## hexagonal NaAgLiSb (space group P6_3mc), (0001) biaxial strain, ε = +1%
PET-OMat-S (machine-learned potential) results
volume: 22.8 A^3/atom

## MgCdSSe (space group P3m1), at 3 GPa
PBEsol results
volume: 24.1 A^3/atom

## tetragonal CsKPdH2 (space group I4mm)
PET-MAD-S 1.6 (machine-learned potential) results
volume: 23.8 A^3/atom

## tetragonal EuAg3Ga (space group I4mm)
HSE06 results
remark: doubtful: it relaxed to a cell whose proportions differ from the given one's by over 8%
volume: 22.9 A^3/atom

## monoclinic ClF (space group P2_1/c), pressure: 6 GPa
HSE06+D3 results
volume: 15.3 A^3/atom

## rhombohedral InGa4PAs4 (space group R3m)
HSE06 results
volume: 23.5 A^3/atom

## trigonal VMoSSe3 (space group P3m1)
r²SCAN+D3(BJ) results
volume: 19.7 A^3/atom

## Sr3In (space group P4/mmm)
r2SCAN results
volume: 44.9 A^3/atom

## tetragonal CuHg2GaTe4 (space group I-4)
PBEsol results
volume: 30.3 A^3/atom

## monoclinic Cs2BaSn2Te4 (space group C2/m)
MACE-MPA-0 (machine-learned potential) results
volume: 44.4 A^3/atom

## rhombohedral FrBiF6 (space group R-3)
r²SCANh+SOC results
volume: 19.5 A^3/atom

## monoclinic HfTiNi2Si8 (space group P2/m)
HSEsol+SOC results
volume: 14.6 A^3/atom

## cubic Rb2CaMgF6 (space group Fm-3m), pressure: 3 GPa
HSE06 results
volume: 14.9 A^3/atom

## cubic Zr3NbO8 (space group P-43m)
SCAN results
volume: 11.0 A^3/atom

## monoclinic AgAl7 (space group C2/m)
PET-OMat-S (machine-learned potential) results
volume: 16.7 A^3/atom

## MgScInZn (space group Pmmm)
HSE12s results
volume: 20.4 A^3/atom